Calculated properties

* vacancy-compensated Y-doped Hf0.5Zr0.5O2 (monoclinic, P21/c) with 6.25% Y on cation sites and 1.56% vacancies on O sites, clamped to the polar phase's (001) plane at -3% biaxial strain, in its own lowest orientation, one quasi-random Hf15Zr15Y2O63 cell: HSE06 on r2SCAN+rVV10 geometries (remark: not checked against measurements) ΔE_HOMO relative to the polar Pca2_1 film, aligned at the anions -0.12 eV, conduction band minimum relative to that of the polar Pca21 film (aligned at the anions) 0.21 eV
* Hf0.5Zr0.5O2:Gd (Pca2₁, 6.25% cation-site substitution, 1.56% of O sites vacant for charge balance), clamped to the polar phase's (111) plane at +2% biaxial strain, in its own lowest orientation, one quasi-random Hf15Zr15Gd2O63 cell: HSE06 on r2SCAN+rVV10 geometries (remark: not checked against measurements; 4f levels left out) ΔE_HOMO relative to the polar Pca2_1 film, aligned at the anions 0.00 eV, conduction band minimum relative to that of the polar Pca21 film (aligned at the anions) 0.00 eV
* orthorhombic antipolar ZrO2 (space group No. 61, Pbca) containing gadolinium on 6.25% of its cation sites and charge-balancing oxygen vacancies on 1.56% of its O sites, clamped to the polar phase's (111) plane at -1% biaxial strain, in its own lowest orientation, one quasi-random Zr30Gd2O63 cell: HSE06 on r2SCAN+rVV10 geometries (remark: not checked against measurements; 4f levels left out) ΔE_HOMO relative to the polar Pca2_1 film, aligned at the anions -0.10 eV, conduction band minimum relative to that of the polar Pca21 film (aligned at the anions) -0.30 eV
* Ge-substituted Pbca ZrO2 (antipolar orthorhombic), Ge/(all cations) = 6.25%, clamped to the polar phase's (111) plane at -2% biaxial strain, in its own lowest orientation, one quasi-random Zr30Ge2O64 cell: HSE06 on r2SCAN+rVV10 geometries (remark: not checked against measurements) ΔE_HOMO relative to the polar Pca2_1 film, aligned at the anions 0.09 eV, conduction band minimum relative to that of the polar Pca21 film (aligned at the anions) -0.30 eV
* vacancy-compensated Ba-doped HfO2 (monoclinic, P21/c) with 3.12% Ba on cation sites and 1.56% vacancies on O sites, clamped to the polar phase's (001) plane at 0% biaxial strain, in its own lowest orientation, one quasi-random Hf31BaO63 cell: HSE06 on r2SCAN+rVV10 geometries (remark: not checked against measurements) ΔE_HOMO relative to the polar Pca2_1 film, aligned at the anions -0.02 eV, conduction band minimum relative to that of the polar Pca21 film (aligned at the anions) 0.10 eV
* antipolar orthorhombic (Pbca) HfO2, clamped to the polar phase's (111) plane at -1% biaxial strain, in its own lowest orientation: HSE06 on r2SCAN+rVV10 geometries (remark: not checked against measurements) ΔE_HOMO relative to the polar Pca2_1 film, aligned at the anions -0.13 eV, conduction band minimum relative to that of the polar Pca21 film (aligned at the anions) -0.20 eV
* Al-doped tetragonal (P42/nmc) HfO2 with Al on 6.25% of cation sites and compensating vacancies on 1.56% of O sites, clamped to the polar phase's (001) plane at -2% biaxial strain, in its own lowest orientation, one quasi-random Hf30Al2O63 cell: HSE06 on r2SCAN+rVV10 geometries (remark: not checked against measurements; the tetragonal cell is distorted, and is tetragonal only on average) ΔE_HOMO relative to the polar Pca2_1 film, aligned at the anions -0.13 eV, conduction band minimum relative to that of the polar Pca21 film (aligned at the anions) 0.21 eV
* Sr-doped tetragonal (P42/nmc) ZrO2 with Sr on 3.12% of cation sites and compensating vacancies on 1.56% of O sites, clamped to the polar phase's (001) plane at 0% biaxial strain, in its own lowest orientation, one quasi-random Zr31SrO63 cell: HSE06 on r2SCAN+rVV10 geometries (remark: not checked against measurements) ΔE_HOMO relative to the polar Pca2_1 film, aligned at the anions -0.08 eV, conduction band minimum relative to that of the polar Pca21 film (aligned at the anions) 0.34 eV
* Sr-doped tetragonal (P42/nmc) HfO2 with Sr on 3.12% of cation sites and compensating vacancies on 1.56% of O sites, clamped to the polar phase's (111) plane at +2% biaxial strain, in its own lowest orientation, one quasi-random Hf31SrO63 cell: HSE06 on r2SCAN+rVV10 geometries (remark: not checked against measurements; the tetragonal cell is distorted, and is tetragonal only on average) ΔE_HOMO relative to the polar Pca2_1 film, aligned at the anions 0.03 eV, conduction band minimum relative to that of the polar Pca21 film (aligned at the anions) 0.59 eV
* Ca-doped tetragonal (P42/nmc) ZrO2 with Ca on 3.12% of cation sites and compensating vacancies on 1.56% of O sites, clamped to the polar phase's (111) plane at -2% biaxial strain, in its own lowest orientation, one quasi-random Zr31CaO63 cell: HSE06 on r2SCAN+rVV10 geometries (remark: not checked against measurements) ΔE_HOMO relative to the polar Pca2_1 film, aligned at the anions -0.10 eV, conduction band minimum relative to that of the polar Pca21 film (aligned at the anions) 0.44 eV
* orthorhombic antipolar ZrO2 (space group No. 61, Pbca) containing magnesium on 3.12% of its cation sites and charge-balancing oxygen vacancies on 1.56% of its O sites, clamped to the polar phase's (111) plane at -2% biaxial strain, in its own lowest orientation, one quasi-random Zr31MgO63 cell: HSE06 on r2SCAN+rVV10 geometries (remark: not checked against measurements) ΔE_HOMO relative to the polar Pca2_1 film, aligned at the anions -0.10 eV, conduction band minimum relative to that of the polar Pca21 film (aligned at the anions) 0.01 eV
* tetragonal (P42/nmc) ZrO2 co-doped with 6.25 at.% Y and 6.25 at.% Ta (cation basis), clamped to the polar phase's (001) plane at -2% biaxial strain, in its own lowest orientation, one quasi-random Zr28Y2Ta2O64 cell: HSE06 on r2SCAN+rVV10 geometries (remark: not checked against measurements) ΔE_HOMO relative to the polar Pca2_1 film, aligned at the anions -0.09 eV, conduction band minimum relative to that of the polar Pca21 film (aligned at the anions) 0.09 eV
* orthorhombic antipolar Hf0.5Zr0.5O2 (space group No. 61, Pbca) containing lanthanum on 6.25% of its cation sites and charge-balancing oxygen vacancies on 1.56% of its O sites, clamped to the polar phase's (001) plane at +1% biaxial strain, in its own lowest orientation, one quasi-random Hf15Zr15La2O63 cell: HSE06 on r2SCAN+rVV10 geometries (remark: not checked against measurements) ΔE_HOMO relative to the polar Pca2_1 film, aligned at the anions -0.04 eV, conduction band minimum relative to that of the polar Pca21 film (aligned at the anions) 0.17 eV
* polar orthorhombic (Pca21) Hf0.5Zr0.5O2 with Ga on 6.25% of the cation sites and compensating vacancies on 1.56% of the O sites, clamped to the polar phase's (001) plane at +2% biaxial strain, in its own lowest orientation, one quasi-random Hf15Zr15Ga2O63 cell: HSE06 on r2SCAN+rVV10 geometries (remark: not checked against measurements) ΔE_HOMO relative to the polar Pca2_1 film, aligned at the anions -0.02 eV, conduction band minimum relative to that of the polar Pca21 film (aligned at the anions) 0.04 eV
* monoclinic (P21/c) ZrO2 with Sc on 6.25% of the cation sites and compensating vacancies on 1.56% of the O sites, clamped to the polar phase's (001) plane at 0% biaxial strain, in its own lowest orientation, one quasi-random Zr30Sc2O63 cell: HSE06 on r2SCAN+rVV10 geometries (remark: not checked against measurements) ΔE_HOMO relative to the polar Pca2_1 film, aligned at the anions -0.09 eV, conduction band minimum relative to that of the polar Pca21 film (aligned at the anions) -0.01 eV
* Hf0.5Zr0.5O2:Ca (Pca2₁, 3.12% cation-site substitution, 1.56% of O sites vacant for charge balance), clamped to the polar phase's (111) plane at -1% biaxial strain, in its own lowest orientation, one quasi-random Zr16Hf15CaO63 cell: HSE06 on r2SCAN+rVV10 geometries (remark: not checked against measurements) ΔE_HOMO relative to the polar Pca2_1 film, aligned at the anions 0.00 eV, conduction band minimum relative to that of the polar Pca21 film (aligned at the anions) 0.00 eV
* orthorhombic antipolar ZrO2 (space group No. 61, Pbca) containing yttrium on 6.25% of its cation sites and charge-balancing oxygen vacancies on 1.56% of its O sites, clamped to the polar phase's (111) plane at +1% biaxial strain, in its own lowest orientation, one quasi-random Zr30Y2O63 cell: HSE06 on r2SCAN+rVV10 geometries (remark: not checked against measurements) ΔE_HOMO relative to the polar Pca2_1 film, aligned at the anions -0.09 eV, conduction band minimum relative to that of the polar Pca21 film (aligned at the anions) 0.05 eV
* Ge-substituted Pbca Hf0.5Zr0.5O2 (antipolar orthorhombic), Ge/(all cations) = 6.25%, clamped to the polar phase's (001) plane at -2% biaxial strain, in its own lowest orientation, one quasi-random Hf15Zr15Ge2O64 cell: HSE06 on r2SCAN+rVV10 geometries (remark: not checked against measurements) ΔE_HOMO relative to the polar Pca2_1 film, aligned at the anions 0.08 eV, conduction band minimum relative to that of the polar Pca21 film (aligned at the anions) -0.21 eV
* cerium-doped Hf0.5Zr0.5O2 in the polar Pca2_1 phase, Ce on 6.25% of cation sites, clamped to the polar phase's (111) plane at -3% biaxial strain, in its own lowest orientation, one quasi-random Hf15Zr15Ce2O64 cell: HSE06 on r2SCAN+rVV10 geometries (remark: not checked against measurements) ΔE_HOMO relative to the polar Pca2_1 film, aligned at the anions 0.00 eV, conduction band minimum relative to that of the polar Pca21 film (aligned at the anions) 0.00 eV
* o-Hf0.5Zr0.5O2 (Pbcn), clamped to the polar phase's (111) plane at +3% biaxial strain, in its own lowest orientation, one quasi-random Hf16Zr16O64 cell: HSE06 on r2SCAN+rVV10 geometries (remark: not checked against measurements) ΔE_HOMO relative to the polar Pca2_1 film, aligned at the anions -0.27 eV, conduction band minimum relative to that of the polar Pca21 film (aligned at the anions) 0.17 eV
* vacancy-compensated Mg-doped HfO2 (monoclinic, P21/c) with 3.12% Mg on cation sites and 1.56% vacancies on O sites, clamped to the polar phase's (001) plane at 0% biaxial strain, in its own lowest orientation, one quasi-random Hf31MgO63 cell: HSE06 on r2SCAN+rVV10 geometries (remark: not checked against measurements) ΔE_HOMO relative to the polar Pca2_1 film, aligned at the anions -0.06 eV, conduction band minimum relative to that of the polar Pca21 film (aligned at the anions) 0.22 eV
* Al-doped tetragonal (P42/nmc) Hf0.5Zr0.5O2 with Al on 6.25% of cation sites and compensating vacancies on 1.56% of O sites, clamped to the polar phase's (001) plane at 0% biaxial strain, in its own lowest orientation, one quasi-random Hf15Zr15Al2O63 cell: HSE06 on r2SCAN+rVV10 geometries (remark: not checked against measurements; the tetragonal cell is distorted, and is tetragonal only on average) ΔE_HOMO relative to the polar Pca2_1 film, aligned at the anions -0.11 eV, conduction band minimum relative to that of the polar Pca21 film (aligned at the anions) 0.36 eV
* m-phase HfO2 (P21/c), uncompensated V_O site fraction 1.56%, clamped to the polar phase's (001) plane at +2% biaxial strain, in its own lowest orientation, Hf32O63 cell: HSE06 on r2SCAN+rVV10 geometries (remark: not checked against measurements) ΔE_HOMO relative to the polar Pca2_1 film, aligned at the anions -0.12 eV, conduction band minimum relative to that of the polar Pca21 film (aligned at the anions) -0.07 eV
* titanium-doped Hf0.5Zr0.5O2 in the polar Pca2_1 phase, Ti on 6.25% of cation sites, clamped to the polar phase's (001) plane at 0% biaxial strain, in its own lowest orientation, one quasi-random Hf15Zr15Ti2O64 cell: HSE06 on r2SCAN+rVV10 geometries (remark: not checked against measurements) ΔE_HOMO relative to the polar Pca2_1 film, aligned at the anions 0.00 eV, conduction band minimum relative to that of the polar Pca21 film (aligned at the anions) 0.00 eV
* Ti-substituted HfO2 (monoclinic, P21/c) with a Ti cation fraction of 6.25%, clamped to the polar phase's (001) plane at -1% biaxial strain, in its own lowest orientation, one quasi-random Hf30Ti2O64 cell: HSE06 on r2SCAN+rVV10 geometries (remark: not checked against measurements) ΔE_HOMO relative to the polar Pca2_1 film, aligned at the anions -0.06 eV, conduction band minimum relative to that of the polar Pca21 film (aligned at the anions) 0.01 eV
* tetragonal (P42/nmc) HfO2 with Ce on 6.25% of the cation sites, clamped to the polar phase's (001) plane at -1% biaxial strain, in its own lowest orientation, one quasi-random Hf30Ce2O64 cell: HSE06 on r2SCAN+rVV10 geometries (remark: not checked against measurements) ΔE_HOMO relative to the polar Pca2_1 film, aligned at the anions -0.18 eV, conduction band minimum relative to that of the polar Pca21 film (aligned at the anions) 0.02 eV
* Si-substituted HfO2 (monoclinic, P21/c) with a Si cation fraction of 6.25%, clamped to the polar phase's (001) plane at -3% biaxial strain, in its own lowest orientation, one quasi-random Hf30Si2O64 cell: HSE06 on r2SCAN+rVV10 geometries (remark: not checked against measurements) ΔE_HOMO relative to the polar Pca2_1 film, aligned at the anions 0.14 eV, conduction band minimum relative to that of the polar Pca21 film (aligned at the anions) -0.34 eV
* Al-doped tetragonal (P42/nmc) ZrO2 with Al on 6.25% of cation sites and compensating vacancies on 1.56% of O sites, clamped to the polar phase's (111) plane at +2% biaxial strain, in its own lowest orientation, one quasi-random Zr30Al2O63 cell: HSE06 on r2SCAN+rVV10 geometries (remark: not checked against measurements; the polar phase is strongly distorted; the tetragonal cell is distorted, and is tetragonal only on average) ΔE_HOMO relative to the polar Pca2_1 film, aligned at the anions -0.11 eV, conduction band minimum relative to that of the polar Pca21 film (aligned at the anions) 0.23 eV
* orthorhombic antipolar HfO2 (space group No. 61, Pbca) containing scandium on 6.25% of its cation sites and charge-balancing oxygen vacancies on 1.56% of its O sites, clamped to the polar phase's (001) plane at -3% biaxial strain, in its own lowest orientation, one quasi-random Hf30Sc2O63 cell: HSE06 on r2SCAN+rVV10 geometries (remark: not checked against measurements) ΔE_HOMO relative to the polar Pca2_1 film, aligned at the anions -0.25 eV, conduction band minimum relative to that of the polar Pca21 film (aligned at the anions) -0.09 eV
* ZrO2 with the tetragonal P42/nmc structure, clamped to the polar phase's (111) plane at 0% biaxial strain, in its own lowest orientation: HSE06 on r2SCAN+rVV10 geometries (remark: not checked against measurements) ΔE_HOMO relative to the polar Pca2_1 film, aligned at the anions -0.21 eV, conduction band minimum relative to that of the polar Pca21 film (aligned at the anions) -0.01 eV
* orthorhombic antipolar Hf0.5Zr0.5O2 (space group No. 61, Pbca) containing magnesium on 3.12% of its cation sites and charge-balancing oxygen vacancies on 1.56% of its O sites, clamped to the polar phase's (001) plane at +2% biaxial strain, in its own lowest orientation, one quasi-random Zr16Hf15MgO63 cell: HSE06 on r2SCAN+rVV10 geometries (remark: not checked against measurements) ΔE_HOMO relative to the polar Pca2_1 film, aligned at the anions -0.10 eV, conduction band minimum relative to that of the polar Pca21 film (aligned at the anions) 0.16 eV
* Si-substituted Pbca ZrO2 (antipolar orthorhombic), Si/(all cations) = 6.25%, clamped to the polar phase's (001) plane at -1% biaxial strain, in its own lowest orientation, one quasi-random Zr30Si2O64 cell: HSE06 on r2SCAN+rVV10 geometries (remark: not checked against measurements) ΔE_HOMO relative to the polar Pca2_1 film, aligned at the anions 0.03 eV, conduction band minimum relative to that of the polar Pca21 film (aligned at the anions) -0.25 eV